First-principles data

1. Ti3S4Se2 (P3m1), neutral S vacancy (site 4 of 4), 36-atom cell: r2SCAN+D3(BJ) average outward relaxation of the first-neighbor shell around the defect 0.213 Å, maximum host-atom displacement 0.217 Å
2. Sc2AgGa (No. 225), point defect Sc_Ga^0, 32-site supercell: DFT-r2SCAN average outward relaxation of the first-neighbor shell around the defect 0.107 Å, maximum host-atom displacement 0.212 Å
3. Co2NiCuAl4 (No. 38), point defect V_Al^0 (site 1 of 2), 32-site supercell: DFT-r2SCAN average outward relaxation of the first-neighbor shell around the defect -0.186 Å, maximum host-atom displacement 2.281 Å
4. LiZnBO3 (No. 2), point defect Li_Zn^0 (3-fold site), 48-site supercell: DFT-r2SCAN average outward relaxation of the first-neighbor shell around the defect -0.027 Å, maximum host-atom displacement 0.299 Å
5. H6CoN2Cl2 (Imma), neutral N-on-Cl antisite, 44-atom cell: DFT-PBEsol average outward relaxation of the first-neighbor shell around the defect 0.011 Å, maximum host-atom displacement 0.465 Å
6. Ni5GaSe8 (No. 119), point defect V_Ni^0 (6-fold site), 28-site supercell: DFT-r2SCAN average outward relaxation of the first-neighbor shell around the defect -0.021 Å, maximum host-atom displacement 0.216 Å
7. SrRhGa6 (No. 123), point defect V_Rh^0, 32-site supercell: DFT-r2SCAN average outward relaxation of the first-neighbor shell around the defect -0.038 Å, maximum host-atom displacement 0.044 Å
8. Ca2YAgSe4 (No. 10), point defect V_Ag^0, 32-site supercell: DFT-PBEsol average outward relaxation of the first-neighbor shell around the defect 0.035 Å, maximum host-atom displacement 0.079 Å
9. Mg4RhCu3 (No. 123), point defect Mg_Cu^0 (site 3 of 3), 32-site supercell: DFT-r2SCAN average outward relaxation of the first-neighbor shell around the defect 0.109 Å, maximum host-atom displacement 0.109 Å
10. Sc3Te4 (Cmmm), neutral Sc vacancy (site 2 of 2), 28-atom cell: DFT-r2SCAN average outward relaxation of the first-neighbor shell around the defect 0.016 Å, maximum host-atom displacement 0.073 Å
11. Ta3W3Mo (No. 160), point defect V_Mo^0, 28-site supercell: DFT-r2SCAN average outward relaxation of the first-neighbor shell around the defect -0.050 Å, maximum host-atom displacement 0.111 Å
12. La2PdCu3Ge4 (No. 115), point defect Ge_Cu^0 (5-fold site), 30-site supercell: DFT-r2SCAN average outward relaxation of the first-neighbor shell around the defect 0.117 Å, maximum host-atom displacement 0.202 Å